At the r²SCAN+rVV10 level, the etch step (*Si)SiF3 + *Ge-F → *Si + *Ge + SiF4(g) (SiF4 leaving, with a neighbour's F; once the site has reacted with 2 F2; Ge in place of one of the site's Si neighbours) on Si(100)-(2×1), with one F on each dimer atom (1.18 nm² cell) (remark: this method missed its lab check on barriers) shows a reaction barrier of 0.77 eV and a reverse barrier from the adsorbed products of 1.08 eV.
According to r²SCAN+rVV10, the reaction HfCp(NMe2)3 → C11H22HfN3* + H* (by C-H scission; HfCp(NMe2)3 = (cyclopentadienyl)tris(dimethylamido)hafnium) at a full inhibitor layer of iodoethane (bound by EtI → C2H5* + I*; 2.7 per nm²), less one molecule per cell, on bare Cu(111) (1.48 nm² cell) has a C–H distance between the reacting atoms in the transition state of 1.78 Å, a H–Cu distance between the reacting atoms in the transition state of 1.78 Å and a C–Cu distance between the reacting atoms in the transition state of 3.03 Å.
At the HSE06 at r²SCAN's lattice level, C on O's site next to C on O's site in alpha-quartz SiO2 (P3221) (charge -1, C1 symmetry, local vibrational mode: the highest of 2, shared by the defect's C and C, in a phonon gap) (remark: its lab check passed, but had no case like this) shows a mode frequency (harmonic) of 1035 1/cm.
According to rev-vdW-DF2, the decomposition of adsorbed hexafluoroacetylacetonate to adsorbed CF3C(O)CC(CF3)O and adsorbed H on Ir(211) (hfac: hexafluoroacetylacetonate) (remark: this method missed its lab check) has an activation energy (E_a) relative to the adsorbed reactant state of 0.77 eV.
At the r²SCAN+rVV10 level, the reaction Hf(NMe2)4 → C8H23HfN4* + H* (by C-H scission; Hf(NMe2)4 = tetrakis(dimethylamido)hafnium) at a full inhibitor layer of aniline (bound by aniline → aniline*; 1.8 per nm²) on Pt(111) (clean surface) (cell footprint 1.67 nm²) shows an atoms-in-molecules (AIM) charge of the reacting C atom at the transition state of 0.55 e and an atoms-in-molecules (AIM) charge of the reacting H atom at the transition state of -0.03 e.
According to r²SCAN+rVV10, a substrate-free (010) film of beta-Ga2O3 (C2/m) made up of 10 cationic layers (indexed with a = 12.2 Å, b = 3.0 Å, c = 5.8 Å, coverage of 4 H2O per 69 Å² on each surface) (remark: not checked against measurements) has a relative change in interlayer spacing from the bulk value for cation layers 1 and 2 (layer 1 at the surface, mean of the two faces) of -1.5 %, a relative change in interlayer spacing from the bulk value for cation layers 2 and 3 (layer 1 at the surface, mean of the two faces) of 0.3 %, a relative change in interlayer spacing from the bulk value for cation layers 3 and 4 (layer 1 at the surface, mean of the two faces) of 0.4 %, a relative change in interlayer spacing from the bulk value for cation layers 4 and 5 (layer 1 at the surface, mean of the two faces) of -0.4 % and a relative change in interlayer spacing from the bulk value for cation layers 5 and 6 (layer 1 at the surface, mean of the two faces) of 0.4 %.
According to r2SCAN meta-GGA, Si-terminated fluorite CoSi2(111) with one adsorbed F atom per cell (cut with its top layer 0.77 Å above the next (Co) layer, 147 Å² surface cell) has an average Si–F bond length between deposited atoms and the substrate of 1.61 Å.
According to non-spin-polarized r²SCAN+rVV10//rev-vdW-DF2 in VASP, the reaction SiC* → C* + Si* on γ-TiAl(110) (remark: the same calculation in rev-vdW-DF2 missed its lab check; these minima needn't be the lowest) has a forward activation energy from the local minimum immediately preceding the transition state of 0.739 eV and a transition-state energy relative to the local minimum just after it on the reaction path of 0.256 eV.
According to rev-vdW-DF2, Ta(HBr)NBr4* → TaNBr4* + HBr* on the N-terminated ε-TaN(10-11) surface (remark: this method missed its lab check; the barrier may be too low, as DFT didn't follow the whole path) has an activation energy (E_a) relative to the adsorbed reactant state of 0.07 eV.
According to ωB97M-V//ωB97X-D3(BJ), the gas-phase dissociative electron attachment e⁻ + Si(CH2SiMe3)F3 → Si(CH2SiMe3)F2⁻ + F (remark: not checked against measurements) has a thermodynamic threshold energy at 0 K of 5.23 eV.
At the DD-RSH-CAM level, a Cu interstitial (Cu_i) in gamma-InSe (R3m, no. 160) shows a Cu–Se nearest-neighbour bond length for charge +1 of 2.35 Å.
According to DD-PBE0, interstitial O2 in an amorphous In–Ga–Zn oxide with atomic ratio In:Ga:Zn = 3:2:1 (at the edge of a void, where it stays an S = 1 O2 molecule at net charge 0, neither O attached to a metal atom) (remark: a learned potential made the glass; not checked against measurements, and a related check on crystals missed; one site in one model) has an effective electron–electron correlation energy U of 0.17 eV.